Simulation summary

Q: What does r2SCAN+rVV10 give for one Ar atom in amorphous HfSiO4 (remark: not checked against measurements; a learned potential made the glass; in some cells the top is approximate, as no saddle converged)?
A: The median permeation activation energy E_P (5 cells, maximum along the most favorable pathway through the glass, measured from the free gas) is 2.02 eV, the median ZPE-corrected permeation barrier over 5 cells, from the free gas to the highest point of the easiest path through the amorphous network is 2.05 eV, the median diffusion barrier over 5 cells (highest point on the lowest-barrier path through the glass, relative to the lowest-energy site) is 2.00 eV and the ZPE-corrected E_a for diffusion (energy maximum on the lowest-barrier route through the amorphous solid, relative to the deepest site, median of 5 cells) is 2.00 eV.

Task: estimate the harmonic transition-state theory on rev-vdW-DF2 result for the dissociation of SiN* into N* and Si* on Si-terminated C54 TiSi2(111) (remark: this method missed its lab check on barriers).
Answer: base-10 logarithm of the forward reaction rate constant in s⁻¹ at 200 °C 6.7, base-10 logarithm of the forward reaction rate constant in s⁻¹ at 300 °C 7.8 and base-10 logarithm of the forward reaction rate constant in s⁻¹ at 400 °C 8.6

Task: estimate the ωB97M-V//ωB97X-D3(BJ) result for gas-phase fragmentation of the ReO3Br⁻ anion to ReO2Br⁻ and atomic oxygen (remark: not checked against measurements; unsure, as CCSD(T) disagrees).
Answer: ΔE of dissociation at 0 K 5.24 eV

Q: What does B2GP-PLYP-D3(BJ)//ωB97X-D3(BJ) give for gaseous Hf(NEt2) (name: (diethylamido)hafnium) (remark: not checked against measurements; spin-contaminated)?
A: The ionization energy without geometry relaxation is 5.86 eV.

Q: What does scalar-relativistic ωB97M-V give for an isolated system of one neutral krypton atom and one neutral antimony atom (lowest potential curve found, separated-atom asymptote set to zero) (remark: not checked against measurements)?
A: The E_int at R = 0.7 Å is 930.9 eV, the E_int at R = 0.8 Å is 568.2 eV, the E_int at R = 0.9 Å is 353.5 eV, the E_int at R = 1 Å is 228.4 eV, the E_int at R = 1.1 Å is 152.9 eV and the E_int at R = 1.2 Å is 104.9 eV.

Task: estimate the optB88-vdW//rev-vdW-DF2 result for the reaction 12/7 Ni2Si(s) + Ni(CH2CHCH2)Cp(g) → 1/7 Ni31Si12(s) + 11/2 C(s) + 5/2 CH4(g) (remark: this method missed its lab check, putting depositions too far uphill).
Answer: ΔE_elec of reaction -4.69 eV, Gibbs free energy of reaction at 200 °C and 1 bar partial pressure of each gas -5.43 eV, Gibbs free energy of reaction at 300 °C and 1 bar partial pressure of each gas -5.57 eV and Gibbs free energy of reaction at 400 °C and 1 bar partial pressure of each gas -5.70 eV

Task: estimate the transition-state theory on rev-vdW-DF2//r2SCAN+rVV10 result for the reaction Mo(CO)6 → Mo(CO)5* + CO* at a full inhibitor layer of 1-octanethiol (bound by OctSH → C8H17S* + ½ H2; 5.9 per nm²) on bare Mo(110) (1.54 nm² cell, gas at 10 Pa) (remark: not checked against measurements; from a constrained structure, not a true saddle; the final products' energy is unknown; the inhibitors move aside, over an unknown barrier; the top may be a constrained point on the way into the layer; with estimated vibrations).
Answer: log10(r_net / s⁻¹) per site at 150 °C, competing reactions neglected -78.2, log10(r_net / s⁻¹) per site at 250 °C, competing reactions neglected -63.3 and log10(r_net / s⁻¹) per site at 350 °C, competing reactions neglected -53.2

Task: estimate the DLPNO-CCSD(T)/CBS//B3LYP-D4 plus ωB97M-V/SMD solvation result for aqueous F⁻ attack on cluster-modeled low-k organosilicate (Si(OH)2F-CH3) with Si-C bond rupture (explicit solvation by 3 further H2O, 1 mol dm⁻³ etchant, by an associative mechanism) (remark: this method missed its lab check).
Answer: G(reactant complex) − G(separated reactants) at 25 °C 21.0 kJ mol⁻¹, free energy of the Si–F bond-forming transition state TS1 relative to the isolated reactants at 25 °C 41.5 kJ mol⁻¹, Gibbs free energy change for forming the intermediate adduct from the separated reactants at 25 °C 21.0 kJ mol⁻¹, Gibbs free energy of TS2 (Si–C bond cleavage with 2 H transfers) relative to the separated reactants at 25 °C 176.7 kJ mol⁻¹ and relative Gibbs energy of the post-reaction complex (25 °C, separated reactants as zero) -85.1 kJ mol⁻¹

Q: What does ωB97M-V//ωB97X-D3(BJ) give for gaseous Rh(HCOO)Cl2?
A: The S–T gap (E_singlet − E_triplet) is 9.7 kJ mol⁻¹.

Q: What does rev-vdW-DF2 give for the reaction CH2CCH* → CHCCH* + H* on Si-terminated hexagonal MoSi2(10-11)?
A: The transition-state C–H bond length for the bond being broken is 1.73 Å, the magnitude of the TS imaginary frequency with the slab atoms held fixed is 659 cm⁻¹, the Bader charge on the adsorbate in the transition state (net) is -2.71 e and the ZPE correction to E_a,fwd is -0.16 eV.

Task: estimate the LAK on r2SCAN geometries result for an O atom (bonded to 2 In and 1 Ga; 3.10 Å from the defect) at an O vacancy (charge 0; the missing O was bonded to 1 In, 1 Ga and 2 Zn; nearest metals Zn at 1.7 Å, Zn at 1.7 Å, Ga at 1.7 Å, In at 2.4 Å and In at 3.4 Å) in amorphous InGaZnO4 (cooled at 270 K/ps) (remark: such values missed their lab check; a learned potential made the glass; includes a lasting rearrangement of the glass).
Answer: ¹⁷O quadrupole coupling constant (C_Q) 4.42 MHz

Q: What does collision theory for hard spheres 5 Å across give for the oxidative addition IrCl(CO)2(g) + SiH4(g) → IrH(SiH3)Cl(CO)2(g) (remark: not checked against measurements; no saddle was found, and the real rate may be far lower; may be far slower at low pressure)?
A: The common logarithm of an upper bound on the second-order rate coefficient in cm³ molecule⁻¹ s⁻¹ at 100 °C in the infinite-pressure limit is -9.4, the common logarithm of an upper bound on the second-order rate coefficient in cm³ molecule⁻¹ s⁻¹ at 200 °C in the infinite-pressure limit is -9.3, the common logarithm of an upper bound on the second-order rate coefficient in cm³ molecule⁻¹ s⁻¹ at 300 °C in the infinite-pressure limit is -9.3 and the common logarithm of an upper bound on the second-order rate coefficient in cm³ molecule⁻¹ s⁻¹ at 400 °C in the infinite-pressure limit is -9.3.

Q: What does DD-RSH-CAM give for F-site S (SF) in alpha-AlF3 (remark: the host's gap may be too wide; this method missed its lab check)?
A: The (+2/+1) CTL above the VBM is 5.47 eV, the (+2/+1) CTL below the CBM is 10.05 eV, the (+1/0) CTL above the VBM is 6.96 eV, the (+1/0) CTL below the CBM is 8.56 eV, the (0/-1) CTL above the VBM is 9.77 eV and the (0/-1) CTL below the CBM is 5.75 eV.

Task: estimate the transition-state theory on r2SCAN+rVV10 result for bis(diethylamino)silane adsorbed on bare Cu(111) (1.48 nm² cell, gas at 10 Pa).
Answer: log10(equilibrium coverage) of the molecularly adsorbed species at 250 °C, as a fraction of sites and with reactions neglected 0.0

Task: estimate the r2SCAN + Landauer transport result for the fcc Ir(111) / 6.9 H atoms per nm² / fcc Ir(111) junction (listed from the bottom up, close-packed rows parallel, the two leads aligned) (remark: this method missed its lab check on sharp joins of pure metals; an idealized interface).
Answer: specific resistance 0.134 fΩ m², electron reflection coefficient R (mean) 20.2 % and Landauer G/A 1.506 ×10¹⁵ S/m²

Task: estimate the DFT-LDA result for HfO2:(Lu,Ta) in the polar Pca2₁ phase, on 12.5% and 12.5% of cation sites respectively (unstressed, one Hf24Lu4Ta4O64 SQS, uniform polarization inversion, SA-type oxygen displacement across the cation planes, Pbcm structure on the path) (remark: the same calculation in r2SCAN+rVV10 missed its lab check; real films switch at far lower fields).
Answer: intrinsic coercive field from the maximum slope of the switching path, forward 18.8 MV/cm and intrinsic E_c from the steepest slope of the path (backward) 19.7 MV/cm

Q: What does B2GP-PLYP-D3(BJ)//ωB97X-D3(BJ) give for electron-impact ion-pair formation from gas-phase IrH(CO)3 producing IrH(CO)2⁻ and CO⁺ (remark: not checked against measurements)?
A: The thermochemical threshold at 0 K is 14.30 eV.

Task: estimate the HSE06-D3(BJ)//r2SCAN+rVV10 result for the reaction Cl* + H* → HCl(g) (recombinative desorption) at two neighbouring top atoms (Si-Cl and Ge-H) on otherwise H-terminated Si(111) (1.15 nm² surface cell) (remark: not checked against measurements; a state with two lone dangling bonds may have a lower, spin-polarized form).
Answer: net reaction energy to the desorbed, separated products 2.92 eV, E_rxn, adsorbed final state, no desorption 2.65 eV and desorption energy of the gas-phase product 0.28 eV

Task: estimate the r2SCAN+rVV10 result for an unsupported (101) nanosheet comprising 5 cationic layers of t-ZrO2 (P42/nmc) (ε_∥ = +1.5% (biaxial), both faces clean, (hkl) in the 3.6 × 3.6 × 5.2 Å setting) (remark: not checked against measurements; it may have no barrier to the lower form; only metastable; the k-mesh can miss a band edge).
Answer: average ionization potential of the two surfaces 7.07 eV, electron affinity referenced to the mean vacuum level of the two surfaces 2.75 eV and calculated band gap (counting any surface states) 4.31 eV

Task: estimate the r2SCAN molecular dynamics result for the recoil ejection of H from the surface of hydrogen-terminated silicon (100)-(2×1) with singly capped dimer atoms, modified by adding 0.8 × 10¹⁴ cm⁻² of HCl (3.693 eV primary knock-on atom H, 0.49 Å deeper than the outermost atom, 1 H–Si bond to the slab, directed along the normal toward vacuum, 1.18 nm² cell, 0 K, one simulation).
Answer: highest force resisting the escape of H from the surface 2.92 eV/Å, outward normal displacement of H at peak force 0.53 Å, polar angle of the outgoing velocity as the H comes free 25 degrees, lateral kinetic energy of the H atom as it clears the surface 0.04 eV, E_k(slab) when the H gets clear of the surface 0.03 eV and maximum slab-atom displacement d_max as the H clears the surface 0.07 Å

Task: estimate the HSE06+rVV10 on r2SCAN+rVV10 geometries result for one Ga atom on free-standing graphene with a divacancy rebuilt as three pentagons and three heptagons (remark: not checked against measurements).
Answer: energy barrier for passing through the monolayer from the landing site 5.47 eV

Task: estimate the PBEsol (partly with r2SCAN force constants) + T-matrix and Boltzmann transport result for Al-site C (CAl) in w-AlN (neutral, off-center C, 1 unpaired electron, defect concentration 1×10²⁰ cm⁻³) (remark: the same calculation in r2SCAN missed its lab check; leaves out scattering by the defect's spin or reorientation).
Answer: average phonon-defect scattering rate at 2 THz due to force-constant changes only 0.34 ns⁻¹, average phonon-defect scattering rate at 3 THz due to force-constant changes only 1.9 ns⁻¹, average phonon-defect scattering rate at 4 THz due to force-constant changes only 8.9 ns⁻¹, average phonon-defect scattering rate at 6 THz due to force-constant changes only 83 ns⁻¹, average phonon-defect scattering rate at 8 THz due to force-constant changes only 100 ns⁻¹ and average phonon-defect scattering rate at 12 THz due to force-constant changes only 92 ns⁻¹

Task: estimate the r2SCAN+rVV10 result for tetrakis(dimethylamido)hafnium adsorbed on a full inhibitor layer of benzotriazole (bound by benzotriazole → C6H5N3*; 2.0 per nm²), less one molecule per cell, on clean W(110) (1.48 nm² supercell).
Answer: shortest Hf–W distance between the molecule and the surface (Hf in the molecule, W in the surface) 3.04 Å, Δz of the precursor's Hf from the undisturbed layer's top heavy atom, positive above it 0.4 Å and net Bader charge on the adsorbed molecule -0.28 e

Q: What does ωB97M-V//ωB97X-D3(BJ) give for the gas-phase dissociation SiH3(SMe)⁺ → SiH3⁺ + SMe (remark: not checked against measurements)?
A: The ΔE of dissociation at 0 K is 2.66 eV.